DFT results

r2SCAN+rVV10 gives BiScO2 (P-3) a crystal density of 7.02 g/cc, an energy relative to competing phases of 92 meV per atom, an atomization energy per atom of 5.75 eV per atom and an electronic DOS g(E_F) of 0.08 per eV per atom.
r2SCAN meta-GGA predicts that Fe2VGe (Fm-3m) has a crystal density of 8.22 g/cc, an energy relative to competing phases of 62 meV per atom, an atomization energy per atom of 4.61 eV per atom and an electronic DOS g(E_F) of 0.34 per eV per atom.
r2SCAN meta-GGA predicts that tetragonal CoPt4Al3 (I4/mmm) has a crystal density of 13.60 g/cc, an energy relative to competing phases of 61 meV per atom, an atomization energy per atom of 5.61 eV per atom and an electronic DOS g(E_F) of 0.26 per eV per atom.
DFT (PBEsol) predicts that hexagonal ordered Ti3Cr3Ge1.5Si0.5Sb (P-6) has a crystal density of 6.87 g/cc, an energy relative to competing phases of 123 meV per atom and an electronic DOS g(E_F) of 0.79 per eV per atom.
r2SCAN meta-GGA predicts that WNF (P3) has a crystal density of 9.88 g/cc, an energy relative to competing phases of 175 meV per atom, an atomization energy per atom of 5.81 eV per atom and an electronic DOS g(E_F) of 0.20 per eV per atom.
Experiment gives GeSe3 (amorphous) a density of 4.355 g/cm³ (293 K). r2SCAN+rVV10 predicts that orthorhombic GeSe3 (Pna21) has a crystal density of 4.67 g/cc, an energy relative to competing phases of 27 meV per atom and an atomization energy per atom of 3.24 eV per atom.
r2SCAN+rVV10 predicts that Cu2CoSe3 (P63/mmc) has a crystal density of 6.59 g/cc, an energy relative to competing phases of 49 meV per atom, an atomization energy per atom of 3.80 eV per atom and an electronic DOS g(E_F) of 0.32 per eV per atom.
r2SCAN meta-GGA gives Ag3GaSiO5 (Cc) a crystal density of 6.19 g/cc, an energy relative to competing phases of 69 meV per atom and an atomization energy per atom of 4.49 eV per atom.